At the PBEsol on rescaled r²SCAN geometries level, the Si-Cl complex (substitutional Si and off-center substitutional Cl on two Ru sites) in elemental ruthenium [P6$_{3}$/mmc] (supercell of 96 sites, pair distance 3.16 Å, ideal sites 2.65 Å apart, no shared host neighbours, Cl with 3 neighbouring Ru) (remark: the same calculation in r2SCAN missed its lab check on indium's pairs in Cu and Ag; may include binding to the vacancy beside Cl; the interaction reaches far, so further shells and periodic images may matter) shows an Eb (positive if bound) of 0.328 eV. According to RPBE on rescaled r²SCAN geometries, the C_i-H_i defect pair in Mo [Im-3m, cubic] (supercell of 108 sites, pair distance 3.06 Å, 1 shared host neighbour, C with 6 and H with 4 neighbouring Mo) (remark: not checked against measurements; the interaction reaches far, so further shells and periodic images may matter) has an Eb (positive if bound) of -0.056 eV.